Computed values

Compound & Case & Method & Remark & ⁶⁹Ga isotropic hyperfine coupling [MHz] & b(⁶⁹Ga) (axial hf term, A∥ = a + 2b) [MHz] \\
\hline
wurtzite gallium(III) nitride & Fe-Si pair (FeGa–SiGa), charge +1, spin 5/2, about C1 symmetry, nucleus: Ga with 4 N at 1.95 Å, 3.2 Å from the atom with the most spin & DD-PBE0 on HSE06 geometries & the isotropic part lacks core polarization & 7.38 & 1.10 \\